Simulation summary

## Zn2SiF8 [C2/m]
GGA-PBEsol results
a-axis length: 8.741 Å
lattice constant b: 6.494 Å
lattice constant c: 4.235 Å

## CoAg [P-3m1]
GGA-PBEsol results
a-axis length: 2.678 Å
lattice constant c: 26.34 Å

## GeSi8C [Cm], Sn at the Si position (Sn_Si) (site 5 of 8), doped with 6.25% tin
r²SCAN results
a-axis length: 19.52 Å
lattice constant b: 3.737 Å
lattice constant c: 5.296 Å
average distance from the dopant site to its 4 nearest neighbors: 2.524 Å
relative change in volume per atom: 3.098 %

## La6BiAs3Te2 [P-1]
r²SCAN results
a-axis length: 4.476 Å
lattice constant b: 9.069 Å
lattice constant c: 10.11 Å